Computed values

At the r²SCAN+rVV10 level, C13H17N3O in Cc shows a stiffness matrix element C$_{11}$ of 30.3 GPa, a stiffness matrix element C$_{12}$ of 5.0 GPa, a stiffness matrix element C$_{13}$ of 6.3 GPa, a stiffness matrix element C$_{22}$ of 15.1 GPa, a stiffness matrix element C$_{23}$ of 12.4 GPa and a stiffness matrix element C$_{33}$ of 19.9 GPa.